We ran r2SCAN on Te on O's site in bixbyite In2O3 [Ia-3] (net spin 0 μB at charge +4 and 1 μB at charge +3) (remark: it has rearranged away from the named sites; one charge is never the lowest (negative U); the host also self-traps holes; such energies were too low in their lab check) and found that its vertical emission energy if radiative (hole capture at charge +3) is 0.13 eV. We ran r2SCAN on Cd on Ge's site in rutile GeO2 [P42/mnm] (net spin 2 μB at charge 0 and 1 μB at charge -1) (remark: such energies were too low in their lab check) and found that its vertical emission energy if radiative (electron capture at charge 0) is 1.69 eV and its vertical photoionization energy (hole release from charge 0) is 0.82 eV. We ran DD-r²SCAN on a Ga monovacancy (VGa) in gallium(III) antimonide (overall spin moment 2 μB when the defect charge is -1, 1 μB when it is -2) (remark: the spin is unsure; depends on the cell's size; such values missed their lab check) and found that its vertical emission energy if radiative (electron capture at charge -1) is 0.33 eV, its vertical photoionization energy (electron release from charge -2) is 0.44 eV, its vertical emission energy if radiative (hole capture at charge -2) is 0.27 eV and its vertical photoionization energy (hole release from charge -1) is 0.38 eV. We ran HSE06 on Au on Al's site in wurtzite AlN [P63mc] (net spin 3 μB at charge +1 and 2 μB at charge 0) (remark: such energies were too low in their lab check) and found that its vertical emission energy if radiative (electron capture at charge +1) is 3.89 eV, its vertical photoionization energy (electron release from charge 0) is 4.95 eV, its vertical emission energy if radiative (hole capture at charge 0) is 0.64 eV and its vertical photoionization energy (hole release from charge +1) is 1.70 eV. We ran HISS on a pair made of Mg incorporated on the Hf sublattice and an O monovacancy (MgHf–VO) in ordered Hf₀.₅Zr₀.₅O₂ [Pc] (O site, CN = 2 Hf + 1 Zr, ⟨d⟩ = 2.11 Å, M = 1 μB (q = -1) and 0 μB (q = -2), metastable geometry for q = -2) (remark: such values missed their lab check) and found that its vertical emission energy if radiative (electron capture at charge -1) is 0.08 eV and its vertical photoionization energy (electron release from charge -2) is 2.05 eV. When interstitial C (Cᵢ) in diamond (carbon) (μ_tot(q = -1) = 1 μB, μ_tot(q = -2) = 0 μB, q = -1 in a metastable atomic configuration) is calculated with HISS (remark: such values missed their lab check), the vertical emission energy if radiative (electron capture at charge -1) is 0.44 eV, the vertical photoionization energy (electron release from charge -2) is 0.59 eV, the vertical emission energy if radiative (hole capture at charge -2) is 5.43 eV and the vertical photoionization energy (hole release from charge -1) is 5.58 eV. When a pair made of substitutional Ge and substitutional Se (GeSi–SeSi) in elemental silicon (overall spin moment 0 μB when the defect charge is +2, 1 μB when it is +1) is calculated with HISS (remark: such values missed their lab check), the vertical emission energy if radiative (electron capture at charge +2) is 0.57 eV, the vertical photoionization energy (electron release from charge +1) is 0.64 eV, the vertical emission energy if radiative (hole capture at charge +1) is 0.78 eV and the vertical photoionization energy (hole release from charge +2) is 0.85 eV. We ran HSE06 on a pair made of a lattice vacancy and a lattice vacancy (VGe–VGe) in germanium (overall spin moment 1 μB when the defect charge is -1, 2 μB when it is -2) (remark: the spin is unsure; a lower electronic state was found; less sure for a partly filled level; depends on the cell's size; such energies were too low in their lab check) and found that its vertical emission energy if radiative (electron capture at charge -1) is 0.45 eV, its vertical photoionization energy (electron release from charge -2) is 0.50 eV, its vertical emission energy if radiative (hole capture at charge -2) is 0.29 eV and its vertical photoionization energy (hole release from charge -1) is 0.34 eV. When a pair made of Ge incorporated on the Si sublattice and Mg incorporated on the Si sublattice (GeSi–MgSi) in 4H-carborundum [P6₃mc] (on a hexagonal Si lattice site and a quasi-cubic Si lattice site, respectively, total spin moment 2 μB in the 0 charge state and 1 μB in the -1 charge state) is calculated with r2SCAN (remark: the pair isn't bound at some charges; such energies were too low in their lab check), the vertical emission energy if radiative (electron capture at charge 0) is 1.95 eV, the vertical photoionization energy (electron release from charge -1) is 2.35 eV, the vertical emission energy if radiative (hole capture at charge -1) is 0.25 eV and the vertical photoionization energy (hole release from charge 0) is 0.65 eV. We ran r2SCAN on Cr incorporated on the Ti sublattice (CrTi) in anatase (titania) (overall spin moment 1 μB when the defect charge is +3, 2 μB when it is +2) (remark: the same atoms are lower as another defect; the spin is unsure; a lower electronic state was found; such energies were too low in their lab check) and found that its vertical emission energy if radiative (electron capture at charge +3) is 1.09 eV. When a pair made of C incorporated on the O sublattice and Sn incorporated on the Hf sublattice (CO–SnHf) in monoclinic hafnium dioxide [P2₁/c] (at the O site with 4 Hf neighbors (average distance 2.20 Å), spin moment 2 μB in the 0 charge state and 1 μB in the -1 charge state, with the 0 charge state in a metastable structure) is calculated with r2SCAN (remark: one charge is never the lowest (negative U); the host also self-traps holes; such energies were too low in their lab check), the vertical emission energy if radiative (hole capture at charge -1) is 0.96 eV and the vertical photoionization energy (hole release from charge 0) is 2.81 eV. We ran DD-r²SCAN on an As-on-B antisite defect (AsB) in c-boron monoarsenide (overall spin moment 0 μB when the defect charge is +2, 1 μB when it is +1) (remark: such values missed their lab check) and found that its vertical emission energy if radiative (electron capture at charge +2) is 1.01 eV, its vertical photoionization energy (electron release from charge +1) is 1.16 eV, its vertical emission energy if radiative (hole capture at charge +1) is 0.72 eV and its vertical photoionization energy (hole release from charge +2) is 0.87 eV. We ran HISS on Ca incorporated on the La sublattice (CaLa) in rhombohedral lanthanum aluminum oxide [R3̄c] (overall spin moment 2 μB when the defect charge is +1, 1 μB when it is 0) (remark: such values missed their lab check) and found that its vertical emission energy if radiative (electron capture at charge +1) is 4.33 eV and its vertical photoionization energy (hole release from charge +1) is 1.83 eV. When a pair made of C incorporated on the O sublattice and an O monovacancy (CO–VO) in alpha-aluminium oxide (μ_tot(q = -1) = 1 μB, μ_tot(q = -2) = 0 μB, q = -2 in a metastable atomic configuration) is calculated with HSE06 (remark: such energies were too low in their lab check), the vertical emission energy if radiative (electron capture at charge -1) is 1.27 eV, the vertical photoionization energy (electron release from charge -2) is 3.91 eV, the vertical emission energy if radiative (hole capture at charge -2) is 4.20 eV and the vertical photoionization energy (hole release from charge -1) is 6.84 eV. We ran DD-r²SCAN on P on Si's site next to interstitial H in α-quartz SiO2 [P3221] (net spin 1 μB at charge +1 and 0 μB at charge 0, in a metastable form at charge +1) (remark: one charge is never the lowest (negative U); such values missed their lab check) and found that its vertical emission energy if radiative (electron capture at charge +1) is 2.25 eV, its vertical photoionization energy (electron release from charge 0) is 9.37 eV, its vertical emission energy if radiative (hole capture at charge 0) is 1.21 eV and its vertical photoionization energy (hole release from charge +1) is 8.33 eV. We ran HISS on a pair made of Ge incorporated on the Si sublattice and P incorporated on the Si sublattice (GeSi–PSi) in β-trisilicon tetranitride [P6₃/m] (μ_tot(q = 0) = 1 μB, μ_tot(q = -1) = 0 μB, q = -1 in a metastable atomic configuration) (remark: one charge is never the lowest (negative U); such values missed their lab check) and found that its vertical emission energy if radiative (electron capture at charge 0) is 0.25 eV, its vertical photoionization energy (electron release from charge -1) is 3.39 eV, its vertical emission energy if radiative (hole capture at charge -1) is 3.23 eV and its vertical photoionization energy (hole release from charge 0) is 6.38 eV. We ran DD-r²SCAN on Sn incorporated on the P sublattice (SnP) in gallium(III) phosphide (overall spin moment 2 μB when the defect charge is +1, 1 μB when it is 0) (remark: the spin is unsure; such values missed their lab check) and found that its vertical emission energy if radiative (electron capture at charge +1) is 1.86 eV, its vertical photoionization energy (electron release from charge 0) is 2.25 eV, its vertical emission energy if radiative (hole capture at charge 0) is 0.11 eV and its vertical photoionization energy (hole release from charge +1) is 0.49 eV. We ran DD-r²SCAN on a pair made of Mg incorporated on the Ga sublattice and Zn incorporated on the Ga sublattice (MgGa–ZnGa) in gallium(III) nitride (overall spin moment 1 μB when the defect charge is -1, 0 μB when it is -2) (remark: the pair isn't bound at some charges; such values missed their lab check) and found that its vertical emission energy if radiative (electron capture at charge -1) is 1.81 eV, its vertical photoionization energy (electron release from charge -2) is 2.85 eV, its vertical emission energy if radiative (hole capture at charge -2) is 0.84 eV and its vertical photoionization energy (hole release from charge -1) is 1.88 eV. When Sn on Mg's site in MgO [Fm-3m] (net spin 0 μB at charge +2 and 1 μB at charge +1) is calculated with HISS (remark: one charge is never the lowest (negative U); such values missed their lab check), the vertical emission energy if radiative (electron capture at charge +2) is 0.56 eV, the vertical photoionization energy (electron release from charge +1) is 4.09 eV, the vertical emission energy if radiative (hole capture at charge +1) is 3.72 eV and the vertical photoionization energy (hole release from charge +2) is 7.25 eV. When a pair made of a Ga-on-Zn antisite defect and W incorporated on the In sublattice (GaZn–WIn) in indium gallium zinc oxide [P2/m] (cations ordered, In site, first shell of 6 O with mean distance 2.19 Å, m_tot = 1 μB at q = +3 and 2 μB at q = +2) is calculated with HISS (remark: the pair isn't bound at some charges; such values missed their lab check), the vertical emission energy if radiative (electron capture at charge +3) is 0.16 eV, the vertical photoionization energy (electron release from charge +2) is 2.38 eV, the vertical emission energy if radiative (hole capture at charge +2) is 1.67 eV and the vertical photoionization energy (hole release from charge +3) is 3.88 eV. When Ti incorporated on the Zr sublattice (TiZr) in monoclinic zirconium oxide [P2₁/c] (overall spin moment 1 μB when the defect charge is -1, 2 μB when it is -2) is calculated with r2SCAN (remark: one charge would lose its carrier to a band; the host also self-traps holes; such energies were too low in their lab check), the vertical emission energy if radiative (hole capture at charge -2) is 3.66 eV. We ran HISS on Au incorporated on the Zn sublattice (AuZn) in zinc(II) selenide (overall spin moment 1 μB when the defect charge is 0, 0 μB when it is -1) (remark: such values missed their lab check) and found that its vertical emission energy if radiative (electron capture at charge 0) is 1.78 eV, its vertical photoionization energy (electron release from charge -1) is 2.27 eV, its vertical emission energy if radiative (hole capture at charge -1) is 0.59 eV and its vertical photoionization energy (hole release from charge 0) is 1.08 eV. When C incorporated on the La sublattice (CLa) in hexagonal lanthanum(III) oxide [P3̄m1] (μ_tot(q = -2) = 1 μB, μ_tot(q = -3) = 2 μB, q = -2 in a metastable atomic configuration) is calculated with HSE06 (remark: one charge is never the lowest (negative U); the same atoms are lower as another defect; such energies were too low in their lab check), the vertical emission energy if radiative (electron capture at charge -2) is 0.53 eV and the vertical photoionization energy (electron release from charge -3) is 3.05 eV. We ran HSE06 on Cu incorporated on the Y sublattice (CuY) in C-type yttrium(III) oxide (at the Y site with 6 O neighbors (average distance 2.28 Å), spin moment 2 μB in the 0 charge state and 1 μB in the -1 charge state, with the 0 charge state in a metastable structure) (remark: the host also self-traps holes; such energies were too low in their lab check) and found that its vertical emission energy if radiative (hole capture at charge -1) is 0.19 eV and its vertical photoionization energy (hole release from charge 0) is 2.42 eV. We ran HISS on Ag incorporated on the In sublattice (AgIn) in indium(III) phosphide (overall spin moment 2 μB when the defect charge is 0, 1 μB when it is -1) (remark: such values missed their lab check) and found that its vertical emission energy if radiative (electron capture at charge 0) is 1.13 eV, its vertical photoionization energy (electron release from charge -1) is 1.45 eV, its vertical emission energy if radiative (hole capture at charge -1) is 0.28 eV and its vertical photoionization energy (hole release from charge 0) is 0.59 eV. When a pair made of Si incorporated on the As sublattice and an As monovacancy (SiAs–VAs) in gallium(III) arsenide (overall spin moment 0 μB when the defect charge is +2, 1 μB when it is +1) is calculated with HISS (remark: one charge is never the lowest (negative U); such values missed their lab check), the vertical emission energy if radiative (electron capture at charge +2) is 0.73 eV, the vertical photoionization energy (electron release from charge +1) is 1.66 eV, the vertical emission energy if radiative (hole capture at charge +1) is 0.06 eV and the vertical photoionization energy (hole release from charge +2) is 0.99 eV.